{"compound": "Sr2NbSnO6", "space_group": "I4/m, no. 87", "method": "SOGGA", "heat of formation [eV atom⁻¹]": -2.55}
{"compound": "TiNbMoCu5", "space_group": "P4/mmm, no. 123", "method": "PBEsol", "heat of formation [eV atom⁻¹]": 0.05}
{"compound": "K2CdO2", "space_group": "I4/mmm, no. 139", "method": "PBEsol", "heat of formation [eV atom⁻¹]": -1.14}
{"compound": "Hf4Ga3Si5", "space_group": "Cm, no. 8", "method": "r²SCAN", "heat of formation [eV atom⁻¹]": -0.52}